DFT results

Q: What does r2SCAN give for substitutional Co on Rh sites at the RhAl(110)/O-terminated α-quartz SiO2(0001) coincidence interface (substituting on the most compressed Rh site, one solute atom per 1.25 nm², matched at 10:6 surface cells, rotated by 0°, SiO2 strained by 0.9% and -1.1%) (remark: not checked against measurements; an idealized interface, with no sites tried inside the SiO2; the partner has distorted)?
A: The segregation energy from a substitutional site in bulk RhAl (negative if bound) is 0.12 eV.